DFT results

We ran PBE+D3 on TaNbO5 (space group Cm) and found that its volume is 14.0 Å³ per atom.
We ran isotropic Eliashberg theory in PBEsol on BaPdIn (space group P2_13) and found that its superconducting critical temperature Tc from the isotropic Eliashberg equations is 0.4 K.
We ran r²SCAN on RbK2As (space group Fm-3m) (temperature: 600, doping: 21) and found that its calculated Eg of the input bands (negative values indicate overlap) is 1.36 eV.
When Hf3TcNi2Sb3 (space group I-4m2) is calculated with r²SCAN, the net magnetic moment μ is 0.00 Bohr magnetons per atom.
We ran r²SCAN+rVV10 on HgSn2S5 (space group P2_1/m) and found that its formation energy per atom is -0.34 eV/atom.
We ran r²SCAN on BiSbSe2S (space group Pnma) and found that its high-frequency relative permittivity is 13.27.
We ran the Bethe-Salpeter equation (on r²SCAN's bands, from G0W0's gap) on calcite-type scandium orthoborate (space group R-3c) (gap: G0W0) and found that its calculated excitation energy of the lowest bright exciton (using the G0W0 quasiparticle gap) is 6.60 eV.
We ran HSE on CoSBr (space group Pmmn) and found that its calculated band gap is 1.13 eV.
We ran r²SCAN, of the electrons alone, at long wavelengths on anti-Ruddlesden–Popper Ca4As2O (space group I4/mmm) and found that its n is 2.632 and its Δn is 0.093.
When ZnB2N2 (space group P-3m1) is calculated with r²SCAN+rVV10, the minimum plasma energy over polarizations is 0.02 eV, the planar-surface αs is 56 %, the negative of the ratio of the real to the imaginary part of the permittivity at 633 nm is 0.00 and the reflectivity at 633 nm is 10 %.
We ran DD-r²SCANH with spin-orbit coupling on Cs2SrO2 (space group Ibam) and found that its calculated band gap is 4.51 eV.
When RbTi2O2F5 (space group Pmmm) is calculated with r²SCAN, the formation energy per atom is -3.42 eV/atom.
When HfZrSi2 (space group Amm2) is calculated with r²SCAN+rVV10, the ρ_calc is 7.90 g cm⁻³, the E_compound − E_competing phases is 3 meV atom⁻¹, the cohesive energy is 6.51 eV/atom and the D(EF) is 0.23 per eV per atom.
We ran PBEsol with the coupling to phonons on Zr6MoBi2 (space group P-62m) and found that its linear specific heat coefficient is 19.39 mJ/(mol K²).
We ran r²SCAN+D4, from the optical spectrum on HfAsTe (space group Immm) (wavelength: 633, thickness: 10) and found that its plasma frequency of the Drude term is 1.66 eV.
When Na2S2O8 (sodium persulphate) (space group P-1) is calculated with r²SCAN, the high-frequency relative permittivity is 2.32, the wavenumber of the softest optical phonon is 93 cm⁻¹, the frequency of the highest optical mode at the Γ point (LO–TO splitting included) is 1335 cm⁻¹ and the frequency of Na vibrating in phase with its periodic images is 178 cm⁻¹.